DFT results

Crystal  Symmetry  Functional  Volume [Å³ per atom]
In$_{2}$PtMg  Cmcm  r²SCAN  20.7